First-principles data

Within HSE06 hybrid DFT, rhombohedral ErInTe2 (space group R-3m) (remark: 4f levels left out) is found to have a calculated direct band gap of 1.49 eV and a calculated Eg^SOC of 0.32 eV.

the orthorhombic CrMn2AlB4 (001) surface (space group Pmmm) was studied in r2SCAN meta-GGA, where its electron work function equals 4.11 eV.

monoclinic rubidium lanthanum tungstate (space group C2/m) was studied in DD-r2SCANH with spin-orbit coupling, where its calculated energy band gap equals 6.26 eV.

Within HSE06 hybrid DFT, Bi2O2S (space group Pnnm) is found to have a calculated energy band gap of 1.60 eV.

Within r2SCAN meta-GGA, the (331) surface of ScRu2Sb (space group Fm-3m) is found to have a γ_surf of 2.07 J m⁻².

Within r2SCAN+U, Sr4CuFe3O12 (space group P4/mmm) is found to have a maximum magnetic moment on an individual atom of 3.39 μB, a saturation magnetization of 0.55 T, a Fermi-level spin polarization magnitude of 21 % and an energy of the lowest non-ferromagnetic order relative to the ferromagnetic state of 35 meV per magnetic atom.

Within r2SCAN meta-GGA, a neutral Pb vacancy in orthorhombic PbTi2SnO6 (space group Amm2) (under lead-rich conditions) is found to have an E_f of 2.93 eV.

Within r2SCAN meta-GGA, orthorhombic Cu24Al7Bi (space group Imm2) is found to have a bulk modulus B0 of 142 GPa.

Within HSE06 hybrid DFT, M'-yttrium tantalate is found to have a net magnetization of 0.00 μB/atom.

Within r2SCAN meta-GGA, the monoclinic CaTm2Te4 (10-1) surface (space group P2/m) is found to have a γ_surf of 0.41 J m⁻².

Within the study of doping limits (r2SCAN, against HSE06's band edges), tetragonal TiSn2O4 (space group P4_2/mbc) is found to have a depth of the n-type pinning level below the bottom of the conduction band of 0.30 eV.

Within r2SCAN meta-GGA, orthorhombic potassium tantalate (space group Pnma) is found to have a mass per unit volume of 5.87 g/cm3, an E_hull (compound itself excluded from the hull) of 281 meV/atom and a cohesion energy of 6.11 eV/atom. As measured, KTaO3 (cubic perovskite, Pm-3m) has a density of 7.022 g/cm³ (calculated from crystal structure).

Within r2SCAN meta-GGA, the cubic TaTc (110) surface (space group Pm-3m) is found to have an electron work function of 4.68 eV.

Within HSE06 hybrid DFT, orthorhombic AgMg2InSe4 (space group Pmn2_1) is found to have a calculated direct band gap of 2.24 eV, a calculated Eg^SOC of 2.15 eV, a mass per unit volume of 4.46 g/cm3 and an E_hull (compound itself excluded from the hull) of 5 meV/atom.

Within r2SCAN+rVV10, tetragonal BaIrSi (space group P4/nmm) is found to have a bulk modulus B0 of 38 GPa.

tetragonal PrMnO4 (space group I4_1/amd) was studied in r2SCAN+rVV10 (remark: 4f moments left out), where its net magnetization equals 0.00 μB/atom.

the monoclinic Ag2HgSnSe3S (010) surface (space group Cm) was studied in r2SCAN meta-GGA (remark: on (010), next to Hg and Se), where its r²SCAN barrier height ΔE‡ for dissociating adsorbed H2 equals 0.98 eV, its Ea(H2(g) dissociative adsorption, r2SCAN) equals 0.927 eV and its r2SCAN saddle-point energy for H2 dissociation equals 0.93 eV.

Within r2SCAN meta-GGA, the orthorhombic SrPrScO4 (001) surface (space group P2_12_12_1) (remark: 4f levels left out) is found to have an IP of 4.40 eV.

A dilute solid solution of tantalum in hexagonal MoRu3 (space group P-6m2) was studied in r2SCAN meta-GGA, where its solution energy of Ta relative to its pure element equals -1.00 eV, its enthalpy of solution of Ta at saturation equals 0.00 eV and its Ta-induced volume change per dopant atom equals 4.0 Å3.

Within r2SCAN meta-GGA, Ag2SiS3 (space group Cmc21) is found to have a V/N of 21.3 Å³ per atom.

rhombohedral ordered Hf0.5Zr0.5N (space group R-3m) (compare: structure) was studied in PBEsol against the same structure relaxed again, where its PBEsol energy relative to the lower-energy structure in its trial report equals 28 meV/atom.

Within r2SCAN meta-GGA, triclinic ordered Ge0.3125Si0.6875 (space group P1) is found to have a mass per unit volume of 3.34 g/cm3, an E_hull (compound itself excluded from the hull) of 7 meV/atom and a cohesion energy of 4.41 eV/atom.

The (100) surface of K2HgSnTe4 (space group I-42m) was studied in r2SCAN meta-GGA, where its IP equals 5.50 eV.

tetragonal Sr4As2O (space group I4/mmm) was studied in r2SCAN+rVV10, where its formation energy per atom equals -1.88 eV/atom.